Calculated properties

| Formula | Symmetry | Functional | Total magnetic moment per atom [Bohr magnetons per atom] |
|---|---|---|---|
| Mn2OsSi | F-43m | DFT-r2SCAN | 0.50 |